Calculated properties

Formula, Space group, Case, Functional, Theoretical band gap [eV], measured
NbGaF₈, "Cmmm, No. 65", -, DD-RSH-CAM, 9.0, -
NiZrAs, "Cmcm, No. 63", -0.8% isotropic strain within the (001) plane, rev-vdW-DF2, 0.0, -
Y2Zn2Tl, P4/mbm, -, HSE06, 0.0, -
Pb5SnS5Se, Pm, +2% uniaxial strain along [100], r2SCAN, 0.4, -
krypton, "Im3̄m, No. 229", -, GW (G0W0@PBEsol), 11.5, "Kr (solid, Fm-3m): band gap = 11.7 eV"
alpha-strontium metasilicate, "C2/c, No. 15", -1.5% isotropic strain within the (010) plane, HSE06, 6.5, -
HfTi2Cr2N5, R3m, +1.6% biaxial strain in the (0001) plane, HSE12, 0.0, -
Sn₆Cu₄AuCo, "P3̄m1, No. 164", P = 5 GPa, LDA, 0.0, -
MgHg2STe2, Cm, at 1 GPa, HSE06, 0.9, -
CuNi₄Pt₃, "I4/mmm, No. 139", -, HISS, 0.0, -
Zr₂WHfSi₄, "Pmm2, No. 25", in the unit cell of HfWTi₂Si₄, HSE06, 0.0, -
Sb₂InSn, "P4/mmm, No. 123", "-3% (001) biaxial strain, out-of-plane dimension fixed", r²SCAN-L, 0.0, -
Mg₂Ti₅, "C2/m, No. 12", -, PBEsol, 0.0, -
GaCu₂AgTe₄, "I4̄2m, No. 121", -1% isotropic strain within the (001) plane, AM05, 0.0, -
As₂SeOBr₂, "Pm, No. 6", -, rev-vdW-DF2, 1.1, -
PbCaSrBaSe₄, "P1, No. 1", -, B1WC, 2.9, -